First-principles data

r2SCAN+rVV10 gives the reaction In-O + H2 → In-H + H-O of one molecule with one In-O bond in InGaZnO$_{4}$ (amorphous) (for cleavage of one typical In–O bond of length 2.26 Å, In center bound to 6 O, departing O bound to 2 Zn and 2 In, angles at O of 90°, 99° and 132° to the bond) (remark: barely checked against measurements; a learned potential made the glass; probably about 0.2 eV too low, to judge by coupled cluster on molecules; the search is unsure in glasses with a metal; reducing the cations instead may be far more favourable) a transition-state energy (relative to the free gas and the empty glass) of 1.60 eV and an activation barrier (from the molecule's lowest state beside the bond) of 0.74 eV.

r2SCAN on r2SCAN+rVV10 geometries gives the reaction C-C + HBr → C-Br + H-C of one molecule with one C-C bond in hydrogenated amorphous carbon (a-C:H) with 36% H (modelled as C96H54) (lowest found in a search over such bonds) (remark: barely checked against measurements; the glass is a bond-switching model; probably about 0.2 eV too low, to judge by coupled cluster on molecules; the molecule may have easier ways to react) a transition-state energy (relative to the free gas and the empty glass) of 0.61 eV.